r2SCAN+rVV10 run on hydroxylated, reconstructed tetragonal SrTiO₃(001) with a SrO termination, twofold Sr-bridging OH and lattice OH, after adsorbing 0.8 HCl per nm², lateral cell area of 1.21 nm² (remark: a rebuilt layer, which a real surface needn't reach; from a provisional projection) finished: mean H-O ICOHP (added H bonded to 1 O) = -8.75 eV, mean H-O bond order ICOBI (added H bonded to 1 O) = 0.68
r2SCAN+rVV10 run on a rearranged form of amorphous Ta2O5 with OH, after adsorbing 3.1 HCl per nm², 1.27 nm² cell (remark: from a provisional projection; one patch of a glass that a learned potential made; the starting surface has a lower form) finished: mean H-O ICOHP (added H bonded to 1 O) = -8.68 eV, mean H-O bond order ICOBI (added H bonded to 1 O) = 0.69
r2SCAN+rVV10 run on initially bare rutile SnO2(110), after adsorbing 7.0 HBr per nm², 1.29 nm² cell (remark: a rebuilt layer, which a real surface needn't reach; from a provisional projection; sensitive to the slab's thickness) finished: mean H-O ICOHP (added H bonded to 1 O) = -7.81 eV, mean H-O bond order ICOBI (added H bonded to 1 O) = 0.62